Computed values

Pd2Au2Al in I4/mmm
functional: PBEsol
energy of formation: -0.50 eV/atom

AgRhBa2N in P4/mmm, tetragonal, Au substituting for Ag, 1 in 6
functional: GAM
density of states within about 0.4 eV of the Fermi level: 0.453 states/eV per atom

zircon (ZrSiO4), Pd substituting for Zr, 1 in 6
functional: PBEsol
lattice constant a: 6.613 Å
lattice constant c: 6.007 Å
mean distance from the doped site to its 8 nearest neighbours: 2.229 Å
change in volume per atom: 0.185 %

Sn2ZrTeSSe4 in Cm, monoclinic
functional: rev-vdW-DF2
energy of formation: -0.61 eV/atom

Cd3Se2S in F222, orthorhombic
functional: r2SCAN
bulk modulus: 55 GPa

(10-10) InCuLu surface in P-62m, hexagonal, 6.3 Å film
functional: r2SCAN
work function: 3.47 eV

TaNb2Ru5 in Pbam, Ti substituting for Ta, 1 in 4
functional: r2SCAN
density of states within about 0.4 eV of the Fermi level: 0.523 states/eV per atom

WIrCo2, (010) film, about 9 Å thick ({10-10} on the underlying hexagonal axes)
functional: HSE06
net moment: 0.78 μB/atom

RhCu6Ag2 in Imm2
functional: PBEsol
volume: 12.8 Å³/atom

PuOF in P4/nmm, P substituting for O, 1 in 8
functional: LDA+U
remark: doubtful
density of states within about 0.4 eV of the Fermi level: 0.207 states/eV per atom
spin polarisation near the Fermi level: 97.91 %

CsMnAs in P4/nmm, neutral Cs vacancy, 24-atom cell
functional: HSE06
net spin moment of the cell: 0.000 μB
largest spin moment on one atom: 4.109 μB

KH4MnO2Cl3 in P-1, F substituting for O (site 2 of 2), 1 in 8
functional: PBEsol
net spin moment of the cell: 19 μB
largest spin moment on one atom: 4.254 μB

In5Ga2Te5Se2 in Cm, Bi substituting for In (site 4 of 5), 1 in 15
functional: r2SCAN
density of states within about 0.4 eV of the Fermi level: 0.394 states/eV per atom

GaAl3Ni4Mn4Nb4 in P-43m, cubic
functional: PBEsol
energy of formation: -0.27 eV/atom

Zr5CaN6 in C2/m, monoclinic
functional: PET-MAD-S 1.6 (machine-learned potential)
energy of formation: -1.91 eV/atom

In3Pd2 in P-3m1, trigonal, Fe substituting for Pd, 1 in 12
functional: r2SCAN
spin polarisation near the Fermi level: -7.31 %
net spin moment of the cell: 2.389 μB
largest spin moment on one atom: 2.584 μB

Fe2SiGe7As3P5 in P1, triclinic
functional: r2SCAN
calculated band gap: 1.00 eV

Zn4PdPt2 in I4/mmm, tetragonal, Cd substituting for Zn, 1 in 16
functional: r2SCAN
substitution energy: 0.49 eV

InGaP2 in Cm, (010) surface, 10.0 Å film
functional: HISS
electron affinity: 4.03 eV

V3Ba2O9 in P2_1, monoclinic, Ge substituting for O (site 7 of 9), 1 in 18
functional: HSE06
remark: doubtful
calculated widest gap near the Fermi level: 1.434 eV
calculated gap between filled and empty levels: 1.434 eV
net spin moment of the cell: 2 μB
largest spin moment on one atom: 1.730 μB

RbUAuSe3 in Cmcm, (110) surface, 7.9 Å film
functional: r2SCAN+SOC
remark: doubtful: differences from other cells or methods may come from unequal k-meshes, smearings or other settings
largest orbital moment on one atom, in size: 1.118 μB

CoPdGe in P-62m, hexagonal, neutral vacant Ge site (next to 3 Co, 2 Ge and 6 Pd), 27-atom cell
functional: r2SCAN
remark: not the ground state
density of states within about 0.4 eV of the Fermi level: 0.452 states/eV per atom
spin polarisation near the Fermi level: -47.81 %
largest spin moment on one atom: 1.877 μB

orthorhombic beryllium silicon nitride in Pna2_1, orthorhombic, Nb substituting for Si, 1 in 8
functional: r2SCAN+rVV10
net spin moment of the cell: 1 μB
largest spin moment on one atom: 0.470 μB

WMo5N6 in R32, Zr substituting for Mo (site 1 of 3), 1 in 20
functional: r2SCAN
density of states within about 0.4 eV of the Fermi level: 0.528 states/eV per atom